Relaxed structures from a DFT study of Mg on Si's site at the C core of the 30° Shockley partial in SiC (F-43m)

They can include metastable forms and reference structures, such as a clean host or a free molecule. Learned potentials proposed many of the starting structures, and made any amorphous part.

The defect in the dipole's cell (C288MgSi287), relaxed in r2SCAN:
576
Lattice="16.4965 -15.1155 0.7512 15.6266 15.1155 -0.6638 0 0 12.3218" pbc="T T T"
C 9.607 7.233 -0.285
C 13.214 4.702 -0.155
Si 20.339 5.343 -0.164
C 20.32 7.222 -0.166
Si 11.404 7.854 -0.197
Si 22.09 7.852 -0.217
C 11.424 9.749 -0.171
C 18.57 4.712 -0.125
Si 14.997 5.331 -0.128
C 14.984 7.22 -0.135
Si 16.765 7.847 -0.126
C 16.77 9.734 -0.098
Si 13.22 10.37 -0.107
Si 18.547 10.36 -0.111
C 18.566 12.246 -0.054
C 13.269 12.261 -0.034
Si 15.067 12.897 -0.011
Si 20.633 -2.186 0.173
C 9.974 -0.477 0.205
C 22.52 -5.328 0.31
C 24.322 -2.758 0.33
Si 10 -2.294 0.266
Si 8.256 -4.839 0.395
Si 24.315 -4.678 0.381
C 8.28 -3.028 0.418
C 6.462 -5.402 0.471
Si 4.7 -2.234 0.577
Si 26.15 -2.173 0.652
C 4.703 -0.33 0.707
Si 3.022 0.326 0.765
C 31.681 -0.322 0.851
Si 29.927 0.317 0.901
C 3.229 2.215 0.918
C 26.304 -0.286 0.957
Si 5.052 2.825 0.979
Si 26.524 2.892 1.14
C 5.095 4.716 1.052
C 26.546 4.763 1.175
Si 6.901 5.323 1.174
Si 8.707 7.874 1.23
C 8.763 2.114 1.277
C 24.752 2.347 1.259
C 10.515 4.69 1.309
Si 22.994 5.383 1.292
C 22.983 7.249 1.305
C 7.307 -0.547 1.365
Si 10.547 2.79 1.353
Si 21.27 2.844 1.401
C 15.899 4.707 1.42
C 21.234 4.726 1.367
Si 12.306 5.325 1.368
Si 17.673 5.336 1.415
C 12.301 7.219 1.357
C 17.655 7.219 1.409
Si 14.089 7.847 1.402
Si 19.429 7.845 1.385
C 14.104 9.738 1.433
C 19.427 9.725 1.41
C 23.089 -0.308 1.488
Si 19.6 0.32 1.545
C 14.169 2.19 1.455
C 19.514 2.204 1.461
Si 15.943 2.821 1.462
Si 15.89 10.366 1.453
C 15.93 12.257 1.518
Si 17.714 12.893 1.512
C 12.52 -0.335 1.602
C 17.845 -0.318 1.574
Si 8.983 0.225 1.562
Si 14.271 0.304 1.567
Si 24.728 0.528 1.593
C 14.401 -12.904 1.697
Si 16.183 -12.272 1.675
C 16.231 -10.382 1.733
Si 18.017 -9.753 1.741
Si 16.221 -4.72 1.735
C 16.175 -2.836 1.682
Si 12.609 -2.22 1.706
Si 17.943 -2.203 1.677
Si 12.691 -9.741 1.784
C 12.693 -7.862 1.803
C 18.032 -7.863 1.762
Si 14.466 -7.234 1.767
Si 19.82 -7.236 1.794
C 14.449 -5.351 1.753
C 19.812 -5.345 1.774
Si 10.897 -4.759 1.835
Si 21.598 -4.709 1.821
C 10.87 -2.895 1.809
C 21.557 -2.82 1.757
Si 23.334 -2.157 1.781
C 23.413 -7.881 1.907
Si 9.138 -7.261 1.91
C 9.13 -5.4 1.933
Si 7.358 -2.347 1.908
C 25.22 -5.329 1.957
Si 5.571 -4.775 2.027
Si 27.026 -4.727 2.108
C 5.58 -2.903 2.066
C 27.066 -2.834 2.188
Si 5.758 0.271 2.177
Si 28.884 -2.217 2.266
C 2.175 -0.326 2.297
Si 0.432 0.316 2.338
C 29.03 -0.323 2.42
Si 27.296 0.323 2.507
C 5.974 2.153 2.509
C 27.378 2.223 2.65
C 7.808 4.659 2.744
Si 25.662 5.38 2.74
Si 7.809 2.735 2.75
Si 23.89 2.946 2.828
C 23.877 4.797 2.821
Si 9.602 5.315 2.822
C 9.606 7.226 2.796
C 11.473 2.175 2.942
C 22.163 2.225 2.941
C 13.214 4.702 2.927
Si 20.341 5.347 2.915
C 14.985 7.22 2.946
C 20.323 7.227 2.914
Si 11.402 7.851 2.884
Si 22.094 7.861 2.862
C 11.42 9.749 2.91
Si 22.224 0.333 3.038
C 16.853 2.196 3.014
Si 13.258 2.813 2.974
Si 18.616 2.83 2.995
C 18.572 4.714 2.954
Si 14.998 5.332 2.953
Si 16.767 7.848 2.954
C 16.776 9.738 2.982
Si 13.215 10.369 2.975
Si 18.556 10.364 2.968
C 18.595 12.256 3.023
C 15.192 -0.323 3.113
C 20.487 -0.309 3.112
Si 11.576 0.292 3.113
Si 16.945 0.311 3.099
C 13.259 12.262 3.051
Si 15.055 12.896 3.073
C 17.054 -12.904 3.206
Si 18.849 -12.271 3.217
C 13.518 -2.847 3.244
C 18.856 -2.831 3.241
Si 15.275 -2.208 3.21
C 9.78 -0.358 3.215
Si 13.528 -12.267 3.257
C 13.568 -10.379 3.308
C 18.902 -10.381 3.283
Si 15.346 -9.75 3.283
Si 20.699 -9.759 3.333
C 15.356 -7.863 3.303
C 20.72 -7.862 3.347
Si 17.136 -7.234 3.299
C 17.122 -5.347 3.283
Si 13.557 -4.729 3.297
Si 18.902 -4.718 3.297
Si 9.951 -2.235 3.326
Si 20.629 -2.192 3.258
C 10.035 -7.874 3.423
Si 11.807 -7.246 3.36
Si 22.515 -7.234 3.42
C 11.794 -5.374 3.356
C 22.521 -5.325 3.389
C 24.331 -2.748 3.406
Si 8.224 -4.755 3.477
Si 24.318 -4.675 3.459
C 8.188 -2.845 3.494
C 6.456 -5.381 3.55
Si 4.758 -2.247 3.651
Si 26.18 -2.186 3.73
C 4.918 -0.352 3.754
Si 3.129 0.306 3.828
C 31.65 -0.324 3.941
C 26.42 -0.318 4.05
Si 29.903 0.317 3.994
Si 24.774 0.527 3.958
C 3.252 2.201 3.992
Si 5.065 2.815 4.049
C 5.1 4.713 4.123
Si 26.538 2.9 4.227
Si 6.903 5.321 4.246
C 24.781 2.341 4.345
C 26.552 4.768 4.259
Si 8.707 7.874 4.308
C 8.743 2.126 4.386
Si 10.548 2.793 4.447
C 10.514 4.691 4.394
C 21.234 4.729 4.447
Si 22.993 5.389 4.379
C 12.301 7.221 4.437
C 22.984 7.255 4.385
C 14.182 2.193 4.534
C 19.512 2.206 4.541
Si 15.952 2.824 4.542
Si 21.267 2.847 4.483
C 15.903 4.71 4.5
Si 12.308 5.327 4.45
Si 17.677 5.338 4.494
C 17.657 7.222 4.49
Si 14.091 7.848 4.482
Si 19.432 7.848 4.466
C 14.106 9.739 4.512
C 19.429 9.728 4.493
Si 15.893 10.368 4.532
C 12.536 -0.332 4.645
C 23.196 -0.272 4.594
Si 14.287 0.307 4.628
Si 19.591 0.321 4.634
C 15.935 12.258 4.593
Si 17.72 12.896 4.584
C 17.842 -0.317 4.657
C 14.392 -12.903 4.779
Si 16.176 -12.27 4.757
C 16.228 -10.38 4.814
Si 18.014 -9.749 4.822
C 18.031 -7.859 4.843
C 14.451 -5.351 4.837
Si 16.223 -4.72 4.817
C 10.864 -2.867 4.846
C 16.177 -2.836 4.764
C 21.573 -2.805 4.836
Si 12.616 -2.217 4.769
Si 17.943 -2.202 4.759
Si 8.922 0.262 4.801
Si 12.696 -9.739 4.868
C 12.696 -7.862 4.889
Si 14.469 -7.234 4.85
Si 19.82 -7.231 4.874
C 19.815 -5.338 4.854
Si 10.895 -4.746 4.894
Si 21.603 -4.699 4.9
Si 23.363 -2.138 4.868
C 23.414 -7.882 4.983
Si 9.139 -7.255 4.972
C 9.131 -5.391 4.977
C 25.218 -5.328 5.037
Si 5.574 -4.77 5.116
Si 7.339 -2.3 5.128
Si 27.024 -4.727 5.194
C 5.578 -2.902 5.172
C 27.061 -2.834 5.282
C 2.194 -0.323 5.341
Si 28.877 -2.211 5.355
Si 0.444 0.316 5.395
Si 5.713 0.295 5.386
C 29.005 -0.317 5.525
Si 27.25 0.335 5.608
C 5.95 2.183 5.6
C 7.337 -0.486 5.682
C 27.378 2.228 5.737
Si 7.795 2.77 5.842
C 7.802 4.683 5.823
Si 25.657 5.386 5.82
Si 23.896 2.907 5.897
C 23.881 4.779 5.896
Si 9.602 5.327 5.904
C 9.607 7.234 5.876
Si 22.094 7.861 5.942
C 11.502 2.188 6.02
C 22.16 2.227 6.016
C 13.224 4.712 6.007
C 18.574 4.716 6.035
Si 15.005 5.338 6.033
Si 20.342 5.348 5.996
C 14.989 7.225 6.026
C 20.324 7.227 5.995
Si 11.405 7.855 5.965
Si 16.769 7.851 6.034
C 11.425 9.749 5.989
Si 18.551 10.363 6.048
Si 22.258 0.345 6.102
C 16.857 2.199 6.096
Si 13.275 2.826 6.053
Si 18.619 2.832 6.076
C 16.774 9.738 6.063
Si 13.221 10.371 6.055
C 18.573 12.249 6.105
C 13.27 12.262 6.128
C 9.982 -0.362 6.232
C 15.19 -0.32 6.191
C 20.504 -0.301 6.177
Si 11.677 0.303 6.176
Si 16.945 0.313 6.179
Si 15.068 12.898 6.152
C 17.058 -12.904 6.28
Si 13.527 -12.268 6.342
Si 18.854 -12.272 6.29
C 13.511 -2.84 6.32
C 18.859 -2.828 6.321
Si 15.273 -2.205 6.289
Si 20.633 -2.185 6.334
C 13.569 -10.38 6.391
C 18.904 -10.381 6.356
Si 15.347 -9.75 6.365
Si 20.7 -9.76 6.407
C 15.358 -7.863 6.385
C 20.72 -7.862 6.425
Si 11.802 -7.237 6.438
Si 17.138 -7.233 6.381
C 11.784 -5.357 6.431
C 17.125 -5.346 6.365
Si 13.554 -4.724 6.375
Si 18.905 -4.715 6.378
Si 9.996 -2.249 6.394
C 10.026 -7.854 6.504
Si 22.513 -7.23 6.495
C 22.518 -5.324 6.467
Si 8.257 -4.811 6.546
Si 24.315 -4.677 6.54
C 8.279 -2.989 6.549
C 24.322 -2.756 6.49
C 6.467 -5.389 6.629
Si 4.71 -2.229 6.73
Si 26.15 -2.173 6.813
C 4.737 -0.332 6.844
Si 3.048 0.323 6.919
C 31.683 -0.322 7.016
C 26.304 -0.285 7.118
Si 29.928 0.316 7.065
C 3.232 2.215 7.075
Si 5.053 2.832 7.129
C 5.094 4.726 7.206
Si 26.524 2.893 7.302
C 26.546 4.764 7.337
Si 6.897 5.347 7.32
C 7.375 -0.486 7.428
C 8.782 2.168 7.433
C 24.752 2.348 7.42
Si 8.707 7.882 7.388
Si 10.569 2.82 7.517
C 10.527 4.711 7.47
C 21.237 4.731 7.528
Si 12.316 5.339 7.53
Si 22.996 5.39 7.453
C 12.307 7.23 7.518
C 22.986 7.259 7.466
Si 19.436 7.853 7.546
C 23.088 -0.307 7.65
C 14.189 2.2 7.617
C 19.516 2.207 7.622
Si 15.956 2.829 7.624
Si 21.272 2.847 7.562
C 15.907 4.715 7.581
Si 17.68 5.342 7.575
C 17.661 7.227 7.57
Si 14.095 7.854 7.563
C 14.109 9.744 7.594
C 19.436 9.736 7.571
Si 15.896 10.371 7.614
C 12.568 -0.324 7.736
C 17.847 -0.316 7.736
Si 9.013 0.297 7.68
Si 14.306 0.314 7.72
Si 19.602 0.322 7.707
C 15.938 12.261 7.679
Si 17.726 12.897 7.672
Si 16.184 -12.272 7.837
C 16.177 -2.833 7.843
Si 17.945 -2.201 7.838
Si 24.728 0.529 7.754
C 14.401 -12.904 7.859
C 16.231 -10.382 7.895
Si 18.017 -9.753 7.903
Si 12.692 -9.74 7.946
C 18.033 -7.862 7.924
Si 14.468 -7.233 7.929
C 14.451 -5.349 7.914
C 19.812 -5.343 7.935
Si 16.223 -4.719 7.896
C 10.872 -2.858 7.938
C 21.557 -2.819 7.918
Si 12.625 -2.208 7.859
Si 23.334 -2.156 7.942
C 12.694 -7.86 7.964
Si 19.82 -7.234 7.954
Si 10.897 -4.74 7.985
Si 21.598 -4.707 7.981
Si 7.367 -2.283 8.025
C 23.411 -7.864 8.058
Si 9.138 -7.244 8.071
C 9.128 -5.371 8.09
C 25.221 -5.323 8.117
Si 5.582 -4.757 8.184
C 5.6 -2.883 8.22
Si 27.027 -4.723 8.269
C 27.067 -2.831 8.349
Si 5.808 0.294 8.288
Si 28.885 -2.216 8.427
C 2.196 -0.324 8.455
Si 0.444 0.316 8.498
C 29.03 -0.322 8.582
Si 27.297 0.323 8.668
C 5.984 2.175 8.654
C 27.379 2.224 8.811
Si 7.811 2.806 8.891
C 7.8 4.716 8.877
Si 25.662 5.385 8.899
Si 23.891 2.948 8.989
C 23.877 4.8 8.981
Si 9.604 5.337 8.979
C 9.61 7.242 8.955
Si 11.406 7.86 9.045
Si 22.098 7.871 9.023
C 11.495 2.197 9.096
C 22.164 2.226 9.102
Si 13.272 2.828 9.134
C 13.225 4.714 9.087
C 18.575 4.718 9.115
Si 15.005 5.339 9.113
Si 20.344 5.352 9.076
C 14.991 7.227 9.106
C 20.327 7.234 9.075
Si 16.772 7.854 9.115
C 16.782 9.744 9.143
C 11.423 9.756 9.07
Si 13.219 10.373 9.136
Si 18.564 10.371 9.129
C 9.941 -0.373 9.155
Si 11.64 0.315 9.242
Si 22.224 0.334 9.2
C 16.857 2.2 9.178
Si 18.619 2.833 9.157
C 13.262 12.265 9.211
C 18.611 12.264 9.185
Si 15.059 12.898 9.233
C 15.195 -0.319 9.279
C 20.487 -0.308 9.275
Si 16.947 0.313 9.263
C 17.059 -12.903 9.367
Si 13.529 -12.267 9.418
Si 18.854 -12.272 9.375
C 18.905 -10.381 9.443
Si 15.347 -9.75 9.444
C 17.123 -5.346 9.445
C 13.517 -2.842 9.402
C 18.856 -2.83 9.404
Si 15.276 -2.205 9.371
Si 20.63 -2.191 9.42
C 13.568 -10.378 9.469
Si 20.701 -9.756 9.491
C 15.357 -7.862 9.464
C 20.721 -7.86 9.508
Si 11.806 -7.239 9.517
Si 17.137 -7.233 9.461
C 11.791 -5.363 9.509
C 22.522 -5.322 9.55
Si 13.557 -4.724 9.455
Si 18.903 -4.717 9.459
Si 9.969 -2.21 9.484
C 10.034 -7.866 9.58
Si 22.516 -7.229 9.578
Si 8.224 -4.723 9.639
Si 24.319 -4.673 9.62
C 24.332 -2.746 9.567
C 6.462 -5.364 9.711
C 8.19 -2.776 9.652
Si 4.781 -2.236 9.807
Si 26.18 -2.184 9.891
C 4.974 -0.341 9.908
Si 3.152 0.308 9.984
C 31.655 -0.322 10.099
Si 24.774 0.527 10.119
C 26.42 -0.317 10.21
Si 29.906 0.318 10.153
C 3.26 2.202 10.151
Si 5.071 2.821 10.198
C 5.104 4.716 10.283
Si 26.538 2.9 10.387
C 26.552 4.769 10.417
Si 6.906 5.332 10.403
C 8.713 2.302 10.455
C 24.781 2.341 10.506
C 10.523 4.711 10.548
Si 22.993 5.39 10.539
C 22.983 7.257 10.545
Si 8.709 7.879 10.47
Si 10.527 2.804 10.583
Si 21.267 2.847 10.645
C 21.234 4.73 10.609
Si 12.311 5.335 10.609
C 12.305 7.228 10.598
Si 19.432 7.848 10.628
Si 14.093 7.852 10.643
C 14.179 2.193 10.696
C 19.512 2.206 10.703
Si 15.949 2.824 10.705
C 15.903 4.71 10.662
Si 17.677 5.338 10.656
C 17.658 7.223 10.651
C 14.109 9.742 10.672
C 19.43 9.729 10.656
Si 15.895 10.37 10.692
Si 17.725 12.897 10.743
C 12.528 -0.332 10.81
C 17.838 -0.317 10.822
C 23.197 -0.271 10.755
Si 14.28 0.307 10.796
Si 19.589 0.321 10.797
C 15.938 12.26 10.752
C 14.394 -12.903 10.939
Si 16.179 -12.27 10.917
C 16.174 -2.834 10.927
Si 12.613 -2.216 10.931
Si 17.941 -2.202 10.921
Mg 8.841 0.241 10.886
C 16.229 -10.38 10.975
Si 12.695 -9.737 11.027
Si 18.016 -9.749 10.983
C 12.695 -7.858 11.046
C 18.033 -7.859 11.004
Si 14.468 -7.232 11.01
Si 19.822 -7.232 11.036
C 14.449 -5.349 10.997
C 19.816 -5.339 11.016
Si 16.222 -4.719 10.978
C 10.862 -2.869 11.004
C 21.574 -2.806 10.999
Si 23.364 -2.138 11.03
C 23.415 -7.874 11.145
Si 9.137 -7.253 11.129
C 9.128 -5.385 11.133
Si 10.895 -4.745 11.052
Si 21.605 -4.7 11.063
C 25.219 -5.325 11.199
Si 5.576 -4.773 11.281
C 5.578 -2.9 11.34
Si 7.354 -2.323 11.338
Si 27.025 -4.725 11.355
C 27.062 -2.833 11.442
Si 28.878 -2.21 11.515
C 2.2 -0.321 11.495
Si 0.447 0.316 11.551
Si 5.683 0.323 11.582
C 29.006 -0.316 11.684
Si 27.25 0.336 11.768
C 5.947 2.191 11.762
C 27.378 2.229 11.897
Si 7.795 2.763 11.976
C 7.801 4.686 11.989
Si 25.657 5.384 11.978
C 7.169 -0.598 12.136
Si 23.896 2.905 12.057
C 23.88 4.777 12.056
Si 9.602 5.323 12.062
C 11.467 2.165 12.17
C 22.16 2.226 12.177
Si 13.25 2.81 12.209
Si 18.615 2.829 12.238
C 20.503 -0.303 12.338
Si 11.615 0.269 12.336
Si 16.934 0.31 12.344
Si 22.258 0.344 12.263
C 16.85 2.195 12.259
C 17.061 -12.904 12.44
C 15.174 -0.322 12.361
Si 13.527 -12.268 12.501
Si 18.857 -12.272 12.45
C 18.907 -10.382 12.517
Si 15.347 -9.75 12.525
C 15.357 -7.863 12.545
Si 17.137 -7.234 12.541
C 17.124 -5.346 12.525
Si 13.549 -4.724 12.537
Si 18.904 -4.716 12.539
C 13.503 -2.841 12.485
C 18.859 -2.829 12.482
Si 15.266 -2.207 12.452
C 13.569 -10.379 12.55
Si 20.704 -9.764 12.569
C 20.722 -7.866 12.588
Si 11.801 -7.238 12.598
C 11.781 -5.36 12.591
C 10.025 -7.858 12.66
Si 22.516 -7.236 12.661
